At the HSE06 ΔSCF on r2SCAN geometries level, an O atom (of a hydroxyl; neighbours In at 2.22 Å (which has 6 O), In at 2.25 Å (6 O), Zn at 2.32 Å (5 O); H at 0.976 Å; 0.98 Å from the defect) at interstitial H (charge +1; as a hydroxyl; nearest metals Zn at 2.3 Å, In at 2.7 Å, In at 2.7 Å, In at 2.8 Å and Zn at 3.0 Å) in a-InGaZnO4 (cooling rate 3 K/ps) (remark: a learned potential made the glass; without the cell's charged background, about 0.2 eV higher per unit of positive charge) shows a core-level O 1s binding-energy shift (relative to its element's mean in the defect-free film) of 1.03 eV.